Simulation summary

| Compound | Space group | Case | Method | Remark | Result |
|---|---|---|---|---|---|
| rhombohedral ReNb8N9 | #160 | far pair | HSE06 | - | D(E) averaged from about 0.4 eV below to about 0.4 eV above E_F 0.226 states/eV per atom |
| tetragonal ZnAgAsO4 | #82 | - | LDA | doubtful: it relaxed to a cell whose proportions differ from the given one's by over 8%; without LO-TO splitting | highest Γ-point phonon frequency 750 cm^-1 |
| rhombohedral Cd4S3Te(11-20) surface | #160 | 4.2 Å film | PBEsol | - | valence band maximum below the vacuum level 5.79 eV |
| Ag5Al7 | Pm | neutral C interstitial, 24-atom cell | PBEsol | - | D(E) averaged from about 0.4 eV below to about 0.4 eV above E_F 0.300 states/eV per atom |
| tetragonal Au2Cs3Br(110) surface | #123 | 5.9 Å film | HSE06 | - | computed minimum vertical band gap 2.775 eV |
| monoclinic TaHf3S2Se6 | #10 | neutral Hf vacancy (VHf) (next to 4 S and 2 Se), 36-atom cell, from the pure elements | rVV10 | doubtful: the cell, or its vacuum, may be too small for this result | E_form 5.14 eV |
| monoclinic CuAg2FrS2 | #12 | - | r2SCAN | - | electron effective mass 0.48 m0 |
| trigonal AlCuW(0001) surface | #151 | 6.4 Å film | r²SCAN+SOC | - | D(E) averaged from about 0.2 eV below to about 0.2 eV above E_F 0.673 states/eV per atom |
| trigonal Nb3TiC2Sn2 | #156 | Al atom occupying a Sn lattice site (AlSn) (next to 6 Nb and 6 Sn), 1 in 8 | MS-B86bl | - | D(E) averaged from about 0.4 eV below to about 0.4 eV above E_F 0.512 states/eV per atom |
| cubic AuSrP(001) surface | #198 | 13.1 Å film | rev-vdW-DF2 | - | valence band maximum below the vacuum level 3.91 eV |
| trigonal WV5Ta4C5 | #156 | B atom occupying a C lattice site (B_C) (site 1 of 5), 20% B | r²SCAN+D3(BJ)-ATM | - | D(E) averaged from about 0.4 eV below to about 0.4 eV above E_F 0.434 states/eV per atom |
| rhombohedral Ti4Hf3CN6 | #160 | Sn atom occupying a Ti lattice site (SnTi) (site 3 of 4), 25% Sn | PBEsol | - | D(E) averaged from about 0.4 eV below to about 0.4 eV above E_F 0.288 states/eV per atom |